Calculated properties

At the GGA-PBEsol level, adsorbed atomic N on the (110) surface of W [Im-3m] (unreconstructed, with the step along [1-11], on the vicinal (5 4 -1) surface with terraces 11.6 Å wide, one N per 8.2 Å of step) (remark: the same calculation in r2SCAN+rVV10 missed its lab check) shows an energetic preference for the best step site over the best terrace site (positive for accumulation at steps) of -0.08 eV, a shift in step-edge energy per unit length for terrace-to-step transfer of nitrogen of 10 meV/Å, a log₁₀(θ_step/θ_terrace) for the most favorable step and terrace sites in the dilute Boltzmann limit at 25 °C of -1.4, a log₁₀(θ_step/θ_terrace) for the most favorable step and terrace sites in the dilute Boltzmann limit at 200 °C of -0.9 and a log₁₀(θ_step/θ_terrace) for the most favorable step and terrace sites in the dilute Boltzmann limit at 400 °C of -0.6.

According to GGA-PBEsol, the Ru solute atom at the (111) surface of Rh [Fm-3m] (unreconstructed vicinal (332) surface, close-packed B-type steps (triangular microfacet), terrace width 12.3 Å, one Ru atom per 8.0 Å of step length) (remark: the same calculation in r2SCAN+rVV10 missed its lab check) has an energetic preference for the best step site over the best terrace site (positive for accumulation at steps) of 0.24 eV, a shift in step-edge energy per unit length for terrace-to-step transfer of ruthenium of -30 meV/Å, a log₁₀(θ_step/θ_terrace) for the most favorable step and terrace sites in the dilute Boltzmann limit at 25 °C of 4.1, a log₁₀(θ_step/θ_terrace) for the most favorable step and terrace sites in the dilute Boltzmann limit at 200 °C of 2.6 and a log₁₀(θ_step/θ_terrace) for the most favorable step and terrace sites in the dilute Boltzmann limit at 400 °C of 1.8.

At the r²SCAN+rVV10 on rescaled PBEsol geometries level, I atom adsorption on the (0001) surface of Ru [P63/mmc] (B ledge (close-packed, triangular-microfacet riser) in an alternating A/B step train on the (01-19) vicinal plane, not reconstructed, 10.5 Å mean terrace width, one I for each 8.1 Å of ledge) (remark: this method missed its lab check) shows an energetic preference for the best step site over the best terrace site (positive for accumulation at steps) of 0.16 eV, a shift in step-edge energy per unit length for terrace-to-step transfer of iodine of -19 meV/Å, a log₁₀(θ_step/θ_terrace) for the most favorable step and terrace sites in the dilute Boltzmann limit at 25 °C of 2.6, a log₁₀(θ_step/θ_terrace) for the most favorable step and terrace sites in the dilute Boltzmann limit at 200 °C of 1.7 and a log₁₀(θ_step/θ_terrace) for the most favorable step and terrace sites in the dilute Boltzmann limit at 400 °C of 1.2.